First-principles data

WC gives a (110) slab of SnTaTi2 (space group P4/mmm) (4.8 Å thin film) a work function of 4.60 eV. r²SCAN gives a (11-20) slab of CuSnZr (space group P6_3mc) (4.4 Å thin film) a work function of 4.24 eV. HSE12 predicts that a (001) slab of rock-salt plutonium monoantimonide (12.3 Å thin film) has a work function of 4.31 eV. GGA-PBEsol predicts that a (110) slab of Ru2Ti3 (space group P4/mmm) (6.5 Å thin film) has a work function of 4.51 eV. HSE12s gives Te-site P (PTe) (site 2 of 3) in a sheet of Hf2S3TaTe3 (on 1 of 9 sublattice sites) a work function of 4.85 eV. TM gives a (100) thin film of AgBa2 (roughly 12 Å in thickness, outermost Ag sites occupied by Cd) a work function of 2.80 eV. GGA-PBEsol predicts that a (001) slab of AgPd8Zn2 (space group Immm) (11.9 Å thin film) has a work function of 5.05 eV. HSE06 gives a (110) slab of FeGa3Sc4 (space group P4/mmm) (11.3 Å thin film) a work function of 3.97 eV. LDA predicts that the (100) surface of MgNi2Si2 (space group I4/mmm) (11.4 Å film) has a work function of 4.78 eV. HSEsol predicts that a (110) slab of As2SbSe6 (space group C2/c) (15.8 Å thin film) has a work function of 5.08 eV. r²SCAN gives a (111) thin film of BCr2Pt6 (about 14 Å thick, orientation given in the ordered crystal's axes, with molybdenum in place of the outermost chromium) a work function of 5.49 eV. LDA gives a (010) slab of Ag4AuPd (space group C2/m) (4.1 Å thin film) a work function of 4.95 eV.